Simulation summary

| compound | symmetry | method | result |
|---|---|---|---|
| Ni2Pt8Au intermetallic | C2/m, monoclinic | r²SCAN | absolute value of the spin moment μ_S at the Ni site (SOC included) 1.10 μ_B; absolute value of the spin moment μ_S at the Pt site (SOC included) 0.22 μ_B; net spin moment μ_S from a spin-orbit calculation 3.77 μB per formula unit |
| HgCrAsO6 | P312, trigonal | r²SCAN+U | absolute value of the spin moment μ_S at the Cr site (SOC included) 1.11 μ_B; net spin moment μ_S from a spin-orbit calculation 1.00 μB per formula unit |
| NiRuPt2 intermetallic | I4/mmm, tetragonal | r²SCAN | absolute value of the spin moment μ_S at the Ni site (SOC included) 0.61 μ_B |
| MnPd4Au intermetallic | C2/m, monoclinic | r²SCAN | absolute value of the spin moment μ_S at the Mn site (SOC included) 4.26 μ_B |
| silver scandium neptunium selenide (Ag2Sc2NpSe6) | C2/m, monoclinic | r²SCAN+rVV10 | absolute value of the spin moment μ_S at the Np site (SOC included) 2.90 μ_B |
| Co3Ni4Ir2 intermetallic | C2/m, monoclinic | r²SCAN | absolute value of the spin moment μ_S at the Co site (SOC included) 2.05 μ_B; absolute value of the spin moment μ_S at the Ni site (SOC included) 0.84 μ_B; absolute value of the spin moment μ_S at the Ir site (SOC included) 0.84 μ_B; net spin moment μ_S from a spin-orbit calculation 10.60 μB per formula unit |
| copper iron iodide (CuFeI4) | I-4, tetragonal | r²SCAN+U+rVV10 | absolute value of the spin moment μ_S at the Fe site (SOC included) 3.75 μ_B |
| plutonium zirconium hydride (PuZrH4) | P4/mmm, tetragonal | r²SCAN | absolute value of the spin moment μ_S at the Pu site (SOC included) 4.18 μ_B |
| MnPd6Au3 intermetallic | Pbam, orthorhombic | r²SCAN | absolute value of the spin moment μ_S at the Mn site (SOC included) 4.19 μ_B |
| WCrIr2 intermetallic | I4/mmm, tetragonal | r²SCAN | absolute value of the spin moment μ_S at the W site (SOC included) 0.28 μ_B; absolute value of the spin moment μ_S at the Cr site (SOC included) 2.20 μ_B |
| AgHfTeO6 | C2/c, monoclinic | r²SCAN | absolute value of the spin moment μ_S at the Ag site (SOC included) 0.47 μ_B |
| Ni3PoO6 | R3, rhombohedral | r²SCAN+U | absolute value of the spin moment μ_S at the Ni site (SOC included) 1.67 μ_B; net spin moment μ_S from a spin-orbit calculation 2.00 μB per formula unit |
| CrPaSe4 | C2/c | r²SCAN | absolute value of the spin moment μ_S at the Cr site (SOC included) 2.88 μ_B; net spin moment μ_S from a spin-orbit calculation 2.99 μB per formula unit |
| PuNiAsN | P4/nmm, tetragonal | r²SCAN | absolute value of the spin moment μ_S at the Pu site (SOC included) 3.56 μ_B; absolute value of the spin moment μ_S at the N site (SOC included) 0.30 μ_B |
| Tl2CdCoF6 | R-3m | r²SCAN+U | absolute value of the spin moment μ_S at the Co site (SOC included) 2.64 μ_B |
| thallium lanthanum neptunium telluride (Tl3La2NpTe6) | C2/m, monoclinic | r²SCAN+rVV10 | absolute value of the spin moment μ_S at the Np site (SOC included) 3.71 μ_B |